DFT results

LDA (VWN) predicts that Fe3Pt2 (No. 71) has a net moment of 1.8 μB per atom. PBE+U predicts that Fe3GeO5 (No. 31) has a largest spin moment on one atom of 3.730 μB. As measured, NiSi (Pnma) has a formation enthalpy of -85.3 kJ/mol (298 K). DFT (PBE) gives MnP-type nickel monosilicide an energy of formation of -0.5 eV per atom. PET-OMat-S (machine-learned potential) predicts that Si4TiW (No. 38) has a volume of 14 Å³ per atom. DFT (PBEsol) predicts that InGa3N4 (P-4m2) (remark: doubtful) has a static permittivity of 13. DFT (PBE) gives ReS4Tl (No. 141) (at 3 GPa) (remark: doubtful) a mean electron mass of 0.61 electron masses. DFT (PBE) predicts that VMoS2Se2 (P-6m2) has a density of states within about 0.2 eV of the Fermi level of 0.230 states/eV per atom, a spin polarisation near the Fermi level of -7.64 % and a largest spin moment on one atom of 0.769 μB. DFT (PBEsol) gives CaCdO3Zn (No. 156) a volume of 15 Å³ per atom.